Calculated properties

When ordered PbCd₀.₅Hg₀.₅Sn₂Se₄ (P2/m) is calculated with PBEsol (remark: doubtful: the cell and its end members may not have kept one structure), the energy of mixing from PbCdSn2Se4 and PbHgSn2Se4 in the Cccm structure is -1.013 meV/atom.